DFT results

crystal  symmetry  case  functional  Seebeck coefficient (1e+18 cm⁻³ doping, 300 K) [uV/K]  Seebeck coefficient (1e+19 cm⁻³ doping, 300 K) [uV/K]  Seebeck coefficient (1e+20 cm⁻³ doping, 300 K) [uV/K]  Seebeck coefficient (1e+21 cm⁻³ doping, 300 K) [uV/K]
hexagonal Al$_3$Ir  P6$_3$/mmc  negative charge carriers (e⁻)  HSE06 + spin-orbit coupling  -4  -4  -4  -3
monoclinic Ge$_3$F$_8$  P2$_1$/c  negative charge carriers (e⁻)  HSE06 + spin-orbit coupling  -601  -404  -218  -71